{"formula": "KYSSe", "sg": "R3m", "xc": "PET-OMAD-S+D3(BJ) (machine-learned potential)", "formation energy from the elements [eV per atom]": -1.94}
{"formula": "KLa2RuO6", "sg": "C2/m", "xc": "PBEsol+SOC", "remark": "not the ground state", "magnetic moment [Bohr magnetons per atom]": 0.30}
{"formula": "B2NAs", "sg": "Pmn21, #31", "case": "lattice fixed to that of B2NP", "xc": "OFR2", "density of states within about 0.2 eV of the Fermi energy [states/eV per atom]": 0.043}
{"formula": "Fr2MnI2Cl4", "sg": "I4/mmm", "case": "+0.5% biaxial strain in the (001) plane", "xc": "DFT (r2SCAN)", "lattice strain Δd/d0 of the (001) planes [%]": -1.221}